Simulation summary

Calculations on orthorhombic GaB3N2P2 in Imm2, #44 ((010)-plane biaxial strain: -0.8%) with MACE-MPA-0+D3(BJ) (machine-learned potential) (remark: doubtful: it relaxed to a cell whose proportions differ from the given one's by over 8%) yield a min. optical phonon freq. at Γ (imag. as negative) of -40.01 cm-1.